Simulation summary

| compound | space group | case | functional | remark | result |
|---|---|---|---|---|---|
| lanthanum oxide (LaO2) | I41/amd, No. 141 | - | MS1 | - | V/N 20.6 A^3/atom |
| Sr-Pd compound SrPd5 | F-43m, No. 216 | - | mBEEF | doubtful: it includes the strain energy of another functional's geometry | formation energy -0.29 eV/atom |
| MnBi2S4 | C2/m | spins ferromagnetic | WC | - | m_e* 0.31 m_e |
| calcium niobium sulfide (CaNb2S6) | C2/m, No. 12 | - | PBEsol | - | m_e* 0.93 m_e |